Simulation summary

According to r2SCAN, substitutional Al on the Ni site in HfNi2Si2 (space group I4/mmm) (site fraction 1/10) has a substitution energy of 1.01 eV.

At the LDA level, substitutional Pb on the In site (site 4 of 6) in In6AlSb7 (space group Cm) (site fraction 1/18) (remark: doubtful: it includes the strain energy of another functional's geometry) shows a substitution energy of 0.95 eV.

According to LDA, substitutional Y on the Np site in NpCuPO (space group P4/nmm) (site fraction 1/8) (remark: doubtful: it includes the strain energy of another functional's geometry) has a substitution energy of -1.76 eV.

According to HSE06, substitutional Au on the Ir site (site 1 of 3) in Y2Ir4NiGa3 (space group C222) (site fraction 1/12) has a substitution energy of 0.14 eV.

At the vdW-DF-C09 level, substitutional Al on the Ga site in Zr5Co2Ga (space group I4/mcm) (site fraction 1/4) (remark: doubtful: it includes the strain energy of another functional's geometry) shows a substitution energy of 0.56 eV.

According to r2SCAN, substitutional Ge on the As site (site 3 of 5) in In4Ga2PAs5 (space group Pmm2) (site fraction 1/10) has a substitution energy of 1.37 eV.

According to r2SCAN, substitutional Si on the Ga site (site 4 of 9) in Ir2Ga9 (space group Pc) (site fraction 1/36) has a substitution energy of 0.31 eV.

At the MACE-MPA-0 (machine-learned potential) level, substitutional Fe on the Rh site in NbRhCu4 (space group F-43m) (site fraction 1/4) shows a substitution energy of 1.39 eV.

According to PBEsol, substitutional Zr on the Y site in CrB-type YSi (space group Cmcm) (site fraction 1/16) has a substitution energy of 0.16 eV.

At the r2SCAN+SOC level, substitutional In on the Bi site in La3CoBi (space group R-3m) (site fraction 1/7) (remark: doubtful: it includes the strain energy of another functional's geometry) shows a substitution energy of 0.71 eV.

At the r2SCAN level, substitutional Sb on the Si site (site 1 of 2) in Ba2NiSi3 (space group P-62m) (site fraction 1/18) shows a substitution energy of -0.18 eV.

At the r2SCAN level, substitutional Pd on the Ti site in NiAs-type TiSe (site fraction 1/18) shows a substitution energy of 1.53 eV.

According to r2SCAN, substitutional Te on the vanadium site in scheelite ScVO4 (site fraction 1/4) has a substitution energy of 6.43 eV.

According to r2SCAN, substitutional Mg on the Zn site (site 1 of 2) in Cd4Zn2STe5 (space group P1) (site fraction 1/6) has a substitution energy of -1.02 eV.

According to MACE-MPA-0 (machine-learned potential), substitutional Zr on the Ta site in Ta2Co (space group I4/mcm) (site fraction 1/16) has a substitution energy of 0.30 eV.

According to SevenNet-0 (machine-learned potential), substitutional W on the vanadium site in A15 V3Co (site fraction 1/24) has a substitution energy of 0.12 eV.

At the PBEsol level, substitutional Li on the Na site (site 1 of 2) in Na2MnSiO4 (space group Pc) (site fraction 1/8) shows a substitution energy of -0.36 eV.

According to PBEsol, substitutional Ag on the Cd site (site 2 of 2) in Cd2AlBiO6 (space group R3) (site fraction 1/8) has a substitution energy of 2.99 eV.

According to PBEsol, substitutional Ti on the Al site in D0c Pt3Al (site fraction 1/8) has a substitution energy of -0.90 eV.

At the r2SCAN level, substitutional Ga on the Al site (5-fold site) in BaAuAl6 (space group P4/mmm) (site fraction 1/24) shows a substitution energy of -0.50 eV.

At the r2SCAN level, substitutional Au on the Cu site in SrNiCuSi (space group P-6m2) (site fraction 1/8) shows a substitution energy of -0.21 eV.

At the HSE06 level, substitutional Bi on the Ge site in ordered ZnGe0.5Si0.5N2 (space group I-4) (site fraction 1/4) (remark: doubtful: it includes the strain energy of another functional's geometry) shows a substitution energy of 4.95 eV.

According to MACE-MPA-0+D3(BJ) (machine-learned potential), substitutional Cd on the Bi site (site 3 of 4) in Bi4Sb2S2Te7 (space group P1) (site fraction 1/8) has a substitution energy of 0.10 eV.

According to PBEsol, Hf substituting for Ga (site 2 of 2) in monoclinic Ga2S3 (space group Cc) (1 in 12) has a substitution energy of -0.27 eV.

At the HSE06 level, substitutional Ca on the Ba site in KBaSb (space group P6_3/mmc) (site fraction 1/12) (remark: doubtful: it includes the strain energy of another functional's geometry) shows a substitution energy of 0.43 eV.

According to MACE-MPA-0 (machine-learned potential), Pb substituting for Bi in Sr5Ga5Bi (space group P-6m2) (1 in 4) has a substitution energy of 0.51 eV.

At the HSE06 level, substitutional Mg on the Ca site (6-fold site) in Ca4PdO6 (space group R-3c) (site fraction 1/16) (remark: doubtful: it includes the strain energy of another functional's geometry) shows a substitution energy of 0.48 eV.

At the LDA level, substitutional Te on the S site in Nb2SC MAX phase (site fraction 1/8) (remark: doubtful: it includes the strain energy of another functional's geometry) shows a substitution energy of 3.08 eV.

At the rVV10 level, Te substituting for Se (site 3 of 7) in TiSn3SSe7 (space group Pm) (1 in 14) shows a substitution energy of 0.51 eV.

According to r2SCAN+rVV10, substitutional Si on the Sb site in BaRh2Sb (space group R-3m) (site fraction 1/8) has a substitution energy of 0.14 eV.

According to MACE-MPA-0 (machine-learned potential), substitutional Te on the Se site (2-fold site) in Ga5P3Se3 (space group Pm) (site fraction 1/9) has a substitution energy of 0.51 eV.

According to r2SCAN+SOC, substitutional Ta on the Nb site in TiNbAl2 (space group P4/mmm) (site fraction 1/8) has a substitution energy of 0.24 eV.